Within RPBE, orthorhombic Co2RhIr (Pmm2, orthorhombic) (remark: doubtful: it includes the strain energy of another functional's geometry) is found to have a ΔEf of 0.04 eV atom⁻¹.

tetragonal NaLiPtH4 (I-4m2, tetragonal) was studied in DFT-PBE, where its static dielectric constant ε0 equals 14.5.

A (0001) slab of hexagonal Ag3Cd (P63/mmc, hexagonal) (9.5 Å film) was studied in DFT-PBEsol, where its specific surface energy equals 0.96 J m⁻².

Within DFT (LDA), a neutral oxygen vacancy (site 1 of 2) in rhombohedral AlInGa2O6 (R3, rhombohedral) (40-atom cell, from the pure elements) (remark: doubtful: it includes the strain energy of another functional's geometry) is found to have a formation enthalpy of 4.53 eV.

A neutral As vacancy (site 8 of 10) in InGaAl8As10 (P1) (40-atom cell) was studied in DFT-HSE06, where its calculated energy gap between occupied and unoccupied states equals 0.000 eV.

Within DFT-PBE, a (110) slab of θ-Al2O3 (11.4 Å film) is found to have a VBM depth below vacuum of 6.44 eV.

cubic Ti2MnOs (Fm-3m, cubic) was studied in r2SCAN+rVV10, where its largest local magnetic moment (spin contribution) equals 1.720 Bohr magnetons.

Within DFT-PBE, a (11-20) slab of trigonal GaInAsSb (P3m1, trigonal) (4.3 Å film) is found to have a VBM depth below vacuum of 5.06 eV.

orthorhombic TiIrO4 (Cmmm, orthorhombic) was studied in DFT-PBE (remark: doubtful: it includes the strain energy of another functional's geometry), where its ΔEf equals -1.86 eV atom⁻¹.

The (010) surface of InGa2As3 (Imm2) (6.1 Å film) was studied in DFT (LDA), where its specific surface energy equals 0.79 J m⁻².

Within DFT-PBEsol, a neutral germanium vacancy (site 2 of 9) in trigonal SnGe3 (P3m1, trigonal) (36-atom cell) is found to have an average outward breathing displacement of the defect's nearest neighbours of -0.391 Å and a maximum host-atom displacement of 0.482 Å.

A neutral indium vacancy (next to 3 As and 1 P) in trigonal In3P2As (P3m1, trigonal) (24-atom cell, from the pure elements) was studied in DFT-PBE (remark: doubtful), where its formation enthalpy equals 3.23 eV.

A (11-20) slab of hexagonal TaNbC2 (P-6m2, hexagonal) (4.5 Å film) was studied in RPBE (remark: doubtful: it includes the strain energy of another functional's geometry), where its specific surface energy equals 2.52 J m⁻².

Within PET-MAD-S 1.6 (machine-learned potential), rhombohedral CdZnAsI (R3m, rhombohedral) is found to have a modulus of rigidity (Hill average) of 12.21 GPa, a polycrystalline Young's modulus (Hill) of 32.10 GPa, an elastic tensor component C11 of 63.72 GPa, an elastic tensor component C12 of 35.85 GPa, an elastic tensor component C13 of 9.16 GPa and an elastic tensor component C33 of 40.87 GPa.

A (110) slab of L10 FePt (5.7 Å film) was studied in PET-OMat-S (machine-learned potential), where its specific surface energy equals 2.21 J m⁻².

Substitutional chlorine on the oxygen site in calcite-type NaNO3 (4.17% Cl) was studied in HSE06@PBE (remark: doubtful), where its calculated maximum gap around the Fermi energy equals 2.615 eV.

Within r2SCAN+D3(BJ), substitutional nitrogen on the oxygen site in trigonal ZrO2 (P-3m1, trigonal) (8.33% N) is found to have a total magnetization of the cell of 1 Bohr magnetons and a largest local magnetic moment (spin contribution) of 0.554 Bohr magnetons.

Bi substituting for Sn in ZrSnSe4 (P-3m1) (1 in 4) was studied in PBE0 (remark: doubtful), where its total magnetization of the cell equals 0.500 Bohr magnetons and its largest local magnetic moment (spin contribution) equals 0.051 Bohr magnetons.

A (10-10) slab of 4H-ZnSe (6.9 Å film) was studied in DFT-r2SCAN, where its average distance from each atom to its closest neighbor equals 2.362 Å, its slab thickness d between the centres of the outermost atoms equals 6.297 Å and its shortest interatomic contact equals 2.305 Å.

Within PET-OMAD-S (machine-learned potential), As substituting for Ge (site 3 of 4) in SiGe (Pmm2) (1 in 12) is found to have a substitutional energy of 0.44 eV.

orthorhombic TiNbSi4 (Amm2, orthorhombic) was studied in rev-vdW-DF2, where its average DOS within approximately ±0.4 eV of the Fermi level equals 0.400 states/eV per atom.

Within PW91, hexagonal CaMg4Y (P-6m2, hexagonal) is found to have an average DOS within approximately ±0.4 eV of the Fermi level of 0.835 states/eV per atom.

A two-dimensional structure of Hf2SeS3 was studied in HSE03, where its CBM depth below vacuum equals 4.99 eV.

Within DFT-PBE, substitutional tantalum on the titanium site in orthorhombic TiWSi4 (F222, orthorhombic) (1 in 6) (remark: doubtful: it includes the strain energy of another functional's geometry) is found to have a substitutional energy of 0.66 eV.